DFT results

At the optB88-vdW level, TaWCr2P4 in Amm2 (+2.25% shear strain between [100] and [010]) shows a calculated band gap Eg of 0.00 eV.
In the lab, Mg0.5Zn0.5O (alloy) shows a band gap of 4.5 eV (film, metastable solid solution). At the DFT-LDA level, MgZnO2 in R3m (at 3 GPa) shows a calculated band gap Eg of 1.80 eV.
Measurements on TiO2 (TiO2(B)) find a band gap of 3.0 eV (n-type). At the GW (G0W0@LDA) level, TiO2 in Fd-3m shows a calculated band gap Eg of 5.64 eV.
According to r2SCAN+rVV10, Sr₂PtO₂S₂ in #44 (at 3 GPa) has a calculated band gap Eg of 0.00 eV.
According to HSE06@PBE, YIn₂AlO₆ in #146 (-0.8% uniaxial strain along [0001]) has a calculated band gap Eg of 3.89 eV.
According to PBE+D4, Sb2OSe2 in P4/nmm (-2% uniaxial strain along [100]) has a calculated band gap Eg of 0.00 eV.
According to WC, W₂SSe₃ in #187 (P-6m2 order with 15% unlike pairs) has a calculated band gap Eg of 0.61 eV.
According to HSE06@PBE, NaLiCl2 in Amm2 has a calculated band gap Eg of 6.29 eV.